Q: What does ωB97X-D3(BJ) give for the gas-phase reaction TaBr5 + CH3SH → Ta(CH3S)Br4 + HBr?
A: The first reactant's reacting Ta–Br bond length is 2.46 Å, the Mayer bond order of the first reactant's reacting tantalum–bromine bond is 1.15, the Hirshfeld atomic charge on tantalum in reactant 1 is 0.48 e, the d(H–S) of the reacting bond in the second reactant is 1.34 Å and the Mayer bond order of the reacting H-S bond in the second reactant is 0.98.